Calculated properties

compound	space group	case	functional	remark	net p spin on the atom (in its PAW sphere) [electrons]
polar orthorhombic hafnium oxide	Pca2_1	complex of a F atom occupying an O lattice site and a Ti atom occupying a Hf lattice site (FO–TiHf), charge +2, spin 1/2, on the O site with 3 Hf at a mean 2.10 Å, about C1 symmetry, nucleus: O with 3 Hf at 2.05 to 2.17 Å, 2.78 Å from the atom with the most spin	HSE06	the electron may be partly the host's own	0.022